| compound | system | method | remark | result |
|---|---|---|---|---|
| Si vacancy with added H near the interface of SiO2 on Si(001) (model 2) | 2.7 angstroms inside the silicon from interface 1 | HISS | one site in one model; the same calculation in HSE06 missed its lab check | energy of the +1/0 charge transition level above the valence-band maximum of silicon 0.09 eV; energy of the 0/-1 charge transition level above the valence-band maximum of silicon 0.90 eV |
| the reaction Rh(hfac)(CO)2* → Rh(hfac)(CO)* + CO* on Rh(211) precovered with 5.6 O per nm² | 1.78 nm² cell, hfac: hexafluoroacetylacetonate | rev-vdW-DF2 | this method missed its lab check on clean surfaces' barriers; it binds differently on the clean surface | TS energy shift, covered minus clean surface, gas-referenced 1.86 eV |